DFT results

Q: What does PET-MAD-S 1.6 (machine-learned potential) give for the (110) surface of V$_2$MoSi in No. 40 (5.8 Å thick film)?
A: The surface energy is 2.86 J m⁻².

Task: estimate the MACE-MPA-0 (machine-learned potential) result for the (110) surface of Ti$_2$WRu in No. 123 (8.7 Å thick film).
Answer: surface energy 2.43 J m⁻²

Q: What does r2SCAN give for the (111) surface of CmPd$_3$ in No. 221 (7.1 Å thick film) (remark: not the ground state; doubtful: it includes the strain energy of another functional's geometry)?
A: The surface energy is 1.38 J m⁻².

Task: estimate the optB88-vdW result for the (010) surface of Pd$_2$B in No. 58 (7.6 Å thick film) (remark: doubtful: it includes the strain energy of another functional's geometry).
Answer: surface energy 1.83 J m⁻²

Task: estimate the PET-OMat-S (machine-learned potential) result for the (110) surface of TaCu$_2$Al in No. 123 (4.0 Å thick film).
Answer: surface energy 1.63 J m⁻²

Q: What does HSE06 give for the (10-10) surface of ordered ZrNi$_2$In$_{0.5}$Ga$_{0.5}$ in No. 164 (3.6 Å thick film) (remark: doubtful: it includes the strain energy of another functional's geometry)?
A: The surface energy is 2.30 J m⁻².

Task: estimate the HSE06 result for the (101) surface of GdFe2B2 in I4/mmm (13.4 Å film) (remark: doubtful: it includes the strain energy of another functional's geometry).
Answer: surface energy 1.41 J m⁻²

Q: What does HSE06 give for the (11-20) surface of YHfPt$_4$Ga$_2$ in No. 187 (10.7 Å thick film) (remark: doubtful: it includes the strain energy of another functional's geometry)?
A: The surface energy is 1.65 J m⁻².

Q: What does PBEsol give for the (010) surface of Sc$_2$CoSi$_2$ in No. 12 (5.9 Å thick film)?
A: The surface energy is 2.21 J m⁻².

Q: What does MS-PBEl give for the (100) surface of LaIr$_2$Ga$_2$ in No. 129 (4.3 Å thick film) (remark: doubtful: it includes the strain energy of another functional's geometry)?
A: The surface energy is 1.30 J m⁻².

Task: estimate the r2SCAN result for the (111) surface of Zr$_6$In$_2$N in No. 225 (10.3 Å thick film).
Answer: surface energy 1.66 J m⁻²

Task: estimate the OFR2 result for the (100) surface of TiMoCu in No. 129 (7.8 Å thick film) (remark: doubtful: it includes the strain energy of another functional's geometry).
Answer: surface energy 2.72 J m⁻²

Q: What does HSEsol give for the (10-10) surface of Ti2Cu3Si in P63/mmc (4.2 Å film) (remark: doubtful: it includes the strain energy of another functional's geometry)?
A: The surface energy is 2.11 J m⁻².

Task: estimate the LDA result for the (010) surface of GaAl$_2$PSb$_2$ in No. 8 (10.5 Å thick film) (remark: doubtful: it includes the strain energy of another functional's geometry).
Answer: surface energy 0.77 J m⁻²

Task: estimate the PET-OMat-S (machine-learned potential) result for the (100) surface of Pt$_4$Ni$_3$Ga in No. 139 (9.6 Å thick film).
Answer: surface energy 1.89 J m⁻²

Task: estimate the MACE-MPA-0 (machine-learned potential) result for the (010) surface of Ta$_4$CN in No. 12 (4.6 Å thick film).
Answer: surface energy 2.71 J m⁻²

Task: estimate the PET-OMat-S (machine-learned potential) result for the (0001) surface of Fe$_4$CoGa$_2$ in No. 166 (17.4 Å thick film).
Answer: surface energy 2.51 J m⁻²

Q: What does LDA give for the (010) surface of Al$_2$Ge$_2$O$_7$ in No. 14 (9.6 Å thick film) (remark: doubtful: it includes the strain energy of another functional's geometry)?
A: The surface energy is 1.26 J m⁻².

Task: estimate the vdW-DF2 result for the (010) surface of Tl4SSe in C2/m (6.5 Å film) (remark: doubtful: it includes the strain energy of another functional's geometry).
Answer: surface energy 0.25 J m⁻²

Q: What does PBEsol give for the (010) surface of Sr3In4Al2 in C2/m (4.9 Å film)?
A: The surface energy is 0.75 J m⁻².

Q: What does HSE06 give for the (100) surface of YNi2SiP in I4mm (3.9 Å film) (remark: doubtful: it includes the strain energy of another functional's geometry)?
A: The surface energy is 1.71 J m⁻².

Q: What does PBEsol give for the (11-20) surface of Au$_2$AgZn in No. 166 (13.1 Å thick film)?
A: The surface energy is 1.15 J m⁻².

Task: estimate the PET-OMat-S (machine-learned potential) result for the (11-20) surface of Na$_2$CdSTe in No. 156 (11.4 Å thick film).
Answer: surface energy 0.31 J m⁻²

Q: What does r2SCAN give for the (10-11) surface of Y$_2$Se$_3$ in No. 167 (11.7 Å thick film)?
A: The surface energy is 0.87 J m⁻².